With GGA-PBEsol, we obtain for Sr2HfPtO6 (space group Fm-3m) (at 5 GPa) a computed electronic band gap of 2.11 eV.
Calculations on the zinc copper hafnium oxide ZnCuHf₂O₆ (space group R3) with DFT-LDA yield a net magnetization of 0.10 Bohr magnetons per atom.
With GGA-PBEsol, we obtain for intermetallic UPt₂In (space group I4/mmm) (+3% biaxial strain in the (001) plane) a net magnetization of 0.00 Bohr magnetons per atom.
Calculations on C₄Se₆ (space group P2₁/c) (at 4 GPa) with SG4 (remark: doubtful) yield a direction-averaged hole mass m_h (harmonic mean) of 0.690 mₑ.
Calculations on ScBi₂SeS₃Cl (space group Cm) (-0.75% biaxial strain in the (001) plane) with GGA-PBEsol (remark: doubtful: it relaxed to a cell whose proportions differ from the given one's by over 8%) yield a computed minimum direct band gap of 1.716 eV.
With MACE-MPA-0+D3(BJ) (machine-learned potential), we obtain for ordered In₀.₅Ga₀.₅S (space group P3m1) (on the lattice of InGaSe2) a stiffness matrix element C44 of 2.75 GPa and an isotropic Poisson ratio (VRH) of 0.213.
Calculations on the silver copper aluminum sulfide AgCuAl₂S₄ (space group I4̄2m) (+1.5% biaxial strain in the (001) plane) with SCAN yield a computed electronic band gap of 1.69 eV.
Calculations on PbSiAs2 (space group I-42d) with LAK yield a formation energy from the elements of 0.01 eV atom⁻¹.
With HISS, we obtain for intermetallic LuIrAl (space group P6̄2m) an electronic density of states near the Fermi level (within about 0.2 eV) of 0.424 states/eV per atom.
Calculations on intermetallic FeTl₃ (space group P4₂/mnm) with r²SCAN yield a calculated density of 11.11 g/cm^3, a ⟨d_NN⟩ of 2.752 Å, a lattice parameter a of 7.069 Å, a lattice parameter c of 8.008 Å and a mean first-shell distance at the Tl site of 2.872 Å.
With OFR2, we obtain for intermetallic SrAuNi₄ (space group P6̄m2) a net magnetization of 0.30 Bohr magnetons per atom.
With HSE, we obtain for the rubidium sodium copper phosphide RbNaCuP (space group P2₁/m) a lattice parameter a of 6.166 Å, a b of 5.313 Å, a lattice parameter c of 6.621 Å, a calculated density of 3.150 g/cm^3, a ⟨d_NN⟩ of 2.714 Å and a lattice parameter β (conventional cell) of 99.37 deg.
As measured, TaV2 (Fd-3m) has a bulk modulus of 194 GPa (C15, 298 K). Calculations on C15 TaV2 (space group Fd-3m) with r²SCAN yield an incompressibility of 208 GPa.
Calculations on Ca₂CuAgMnO₂S₂ (space group I4̄m2) with GGA-PBEsol yield a net magnetization of 0.43 Bohr magnetons per atom.
Calculations on SnGe₆Se₃Te₄ (space group R3m) (+1.5% biaxial strain in the (0001) plane, other dimensions held) with r2SCAN+rVV10 yield a computed minimum direct band gap of 0.514 eV.
With GGA-PBEsol, we obtain for intermetallic TaAgCu₄ (space group F4̄3m) an electronic density of states near the Fermi level (within about 0.2 eV) of 0.256 states/eV per atom, a Hill-averaged shear modulus G_H of 87.49 GPa, a Hill-averaged Young's modulus of 226.9 GPa, a stiffness matrix element C11 of 283.6 GPa, a stiffness matrix element C12 of 137.2 GPa and a stiffness matrix element C44 of 98.54 GPa.